DFT results

Calculations on the reaction Si3H8* → SiH3SiHSiH3* + H* on Si-terminated tetragonal WSi2(112) precovered with 9.6 Si per nm² (1.24 nm² cell) with optB88-vdW//rev-vdW-DF2 (remark: the same calculation in rev-vdW-DF2 missed its lab check on clean surfaces' barriers; it binds differently on the clean surface) yield a change in transition-state energy from the clean surface, with both energies relative to the gas of -0.26 eV. Calculations on a Zn atom (neighbours O at 1.87, 1.87 and 1.98 Å; nearest metal In at 3.12 Å; 2.34 Å from the defect) at an O vacancy (charge +2; the missing O was bonded to 1 In and 3 Zn; nearest metals Zn at 2.2 Å, In at 2.2 Å, Zn at 2.3 Å, Zn at 2.3 Å and In at 2.8 Å) in a-InGaZnO (In:Ga:Zn = 5:1:3) with HSE06 ΔSCF on r2SCAN geometries (remark: not checked against measurements; a learned potential made the glass; without the cell's charged background, about 0.2 eV higher per unit of positive charge) yield a Zn 2p core-level shift (CLS) from the mean Zn binding energy in the pristine film of 0.72 eV. Calculations on CHNH* → CH* + NH* on Al-terminated Ni2Al3(10-11) with optB88-vdW//rev-vdW-DF2 (remark: not checked against measurements) yield a ΔEr (each adsorbed species calculated separately) of -1.33 eV. With r2SCAN on HSE06 geometries, we obtain for H_{i}-In_{Sn} in tetragonal rutile tin dioxide (charge +1, spin 1/2, about C1 symmetry, nucleus: In with 6 O at 2.06 to 2.31 Å, part of the defect, 2.3 Å from the atom with the most spin) (remark: the isotropic part lacks core polarization) an A_iso(¹¹⁵In) of -53.2 MHz and an axial hyperfine parameter b for indium-115 (with A∥ = a + 2b) of -1.77 MHz. Calculations on H_i in amorphous InGaZnO4 generated with a cooling rate of 3 K/ps (168-atom supercell, sample 6) with HSE06 (relaxed in HSE06) (remark: a learned potential made the glass; the activation energy is too high, to judge by measurements) yield an Em (long-range, from the deepest site), q = +1 of 1.31 eV. Calculations on a C atom (bonded to 2 H, C and Al; one of 3 alike) of intact adsorbed AlEt3 on Si(100)-(2×1) with every dimer capped by one NH2 and one H, the NH2 groups aligned on one side of the row (adsorption density 0.85 nm⁻²) with r2SCAN ΔSCF on r2SCAN+rVV10 geometries (remark: not checked against measurements) yield a ΔEB(C 1s) with C bonded to 2 H, C and Al in gas-phase AlEt3 as zero of -2.11 eV, an initial-state part of the C 1s binding-energy shift relative to C bonded to 2 H, C and Al in gaseous AlEt3 of -1.01 eV and a screening part of the C 1s shift with respect to C bonded to 2 H, C and Al in gaseous triethylaluminium of -1.10 eV. Calculations on Se on P's site next to a vacancy of In in zinc-blende InP (F-43m) (charge -1, spin 1/2, about Cs symmetry, nucleus: P with 4 In at 2.56 to 2.58 Å, 4.06 Å from the atom with the most spin, mean of 2 alike) with PBEsol on HSE06 geometries yield a Voronoi atomic spin population ρ of 0.048 electrons. With r2SCAN meta-GGA, we obtain for an In atom (bonded to 5 O; 3.83 Å from the defect) at interstitial H (charge -1; as a hydroxyl; nearest metals Zn at 2.4 Å, In at 2.7 Å, In at 2.8 Å, In at 2.8 Å and Ga at 3.4 Å) in a-InGaZnO (In:Ga:Zn = 4:2:3) (remark: such values missed their lab check, which had only other elements; a learned potential made the glass; it may ionize in a larger cell; metals trap two of the electrons, and in HSE06 such forms are almost never as stable as charge +1; includes a lasting rearrangement of the glass) a ¹¹⁵In NMR quadrupolar coupling parameter C_Q of 170 MHz and an EFG tensor asymmetry of 0.87. Calculations on Ga on As's site next to Ga on As's site in zinc-blende GaAs (F-43m) (charge -1, spin 1/2, about C1 symmetry, nucleus: Ga with 4 As at 2.44 to 2.46 Å, 6.13 Å from the atom with the most spin) with HSE06 hybrid DFT (remark: sensitive to the k-mesh) yield a Voronoi atomic spin population ρ of 0.028 electrons, a site-projected net spin of s character (PAW sphere) of 0.004 electrons, an atomic p spin population ρp (PAW sphere) of 0.022 electrons and an atomic d spin population ρd (PAW sphere) of 0.004 electrons. Calculations on an O atom (bonded to 4 In; 3.18 Å from the defect) at interstitial H (charge +1; as a hydroxyl; nearest metals In at 2.6 Å, In at 2.7 Å, In at 2.7 Å, In at 2.9 Å and In at 2.9 Å) in glassy In2O3 with r2SCAN meta-GGA (remark: such values missed their lab check; a learned potential made the glass) yield an oxygen-17 quadrupolar coupling C_Q of 1.60 MHz and an EFG tensor asymmetry of 0.52. With r2SCAN on r2SCAN+rVV10 geometries, we obtain for the reaction W-O + HCl → W-Cl + H-O of one molecule with one W-O bond in WO3 with an amorphous structure (at one 1.7 Å bond picked for a low transition state, with the attacked W bonded to 4 O, and the leaving O to 1 W) (remark: the same calculation in r2SCAN+rVV10 missed its lab check on reaction energies; a learned potential made the glass; other bonds change too; its cells are open ones, with large voids; the search is unsure in glasses with a metal; the molecule splits at another bond first; the attacked bond doesn't fully break) a ΔEr with respect to the isolated gas molecule and the empty glass host (exothermic if < 0) of -0.96 eV. With r2SCAN meta-GGA, we obtain for F_{i}-Mg_{Si} in 4H-silicon carbide (4H polytype, charge 0, Cs symmetry, local vibrational mode: the 5th highest of 6, mostly of atoms other than the defect's F and Mg, in a phonon gap) (remark: its lab check passed, but had no case like this) an isotopic shift Δω in the harmonic approximation (¹³C relative to ¹²C at a site 2.29 Å from the Mg of the defect) of -18.6 cm⁻¹. Calculations on an O atom (bonded to 3 Ga; 2.79 Å from the defect) at an O vacancy holding two H (charge 0; as two H on metals; the missing O was bonded to 3 Ga; nearest metals Ga at 1.9 Å, Ga at 2.1 Å, Ga at 2.6 Å, Ga at 3.0 Å and Ga at 3.4 Å) in amorphous GaZnO_x (Ga/Zn = 5/1) with HSE06 on r2SCAN geometries (remark: such values missed their lab check; a learned potential made the glass) yield an oxygen-17 quadrupolar coupling C_Q of 5.07 MHz. Calculations on the Sc_{Sb} defect in orthorhombic antimony selenide (Pnma) (substitutional on Wyckoff letter c (multiplicity 4), selenium coordination number 5, mean neighbour distance 2.84 Å) with DD-RSH-CAM (remark: less sure for a partly filled d or f shell; a charge may not be stable) yield a (+2/0) transition level above the valence band of 0.23 eV and a (+2/0) transition level below the conduction band of 1.14 eV. With r2SCAN meta-GGA, we obtain for a Ga atom (with a share of the trapped electrons; neighbours O at 1.86, 1.88 and 1.96 Å; nearest metal Ga at 2.46 Å; 1.48 Å from the defect) at an O vacancy (charge 0; the missing O was bonded to 3 Ga; nearest metals Ga at 1.5 Å, Ga at 1.9 Å, Ga at 2.2 Å, Ga at 3.1 Å and Zn at 3.4 Å) in amorphous Ga-Zn oxide (Ga:Zn = 2:1) (remark: a learned potential made the glass; includes a lasting rearrangement of the glass) an increase in s-electron count within the atomic sphere relative to the same atom without the defect of 0.11. Calculations on the etch step (*Ge)GeBr3 + Br(g) → *Ge• + GeBr4(g) (Br• breaking the last Ge-Ge back bond; once the site has reacted with 2 HBr) on Ge(100) 2×1 with both atoms of every dimer bearing one H (1.28 nm² slab cell) with r2SCAN+rVV10 (remark: not checked against measurements; its electronic state is in doubt; without the halogen atom's spin-orbit coupling) yield a reaction energy from the separated reactants to the adsorbed products, before desorption of -1.43 eV.